{"formula": "wurtzite AlN", "sg": "P63mc", "case": "B on Al's site next to Ca on Al's site, charge +1, spin 1, about C1 symmetry, nucleus: Al with 4 N at 1.87 to 1.90 Å, 4.31 Å from the atom with the most spin", "xc": "DFT-HSE06", "remark": "the isotropic part lacks core polarization", "principal ²⁷Al hyperfine value (smallest in size) [MHz]": -13.5, "principal ²⁷Al hyperfine value (middle in size) [MHz]": -14.8, "principal ²⁷Al hyperfine value (largest in size) [MHz]": -15.3}